Simulation summary

Cu (111), bare, reaction Co(CO)3(NO) → Co(CO)2(NO)* + CO*, slab cell with a surface area of 0.88 nm² by r²SCAN+rVV10 (remark: not checked against measurements) => reaction energy with the products still adsorbed, referenced to the separated reactants -1.68 eV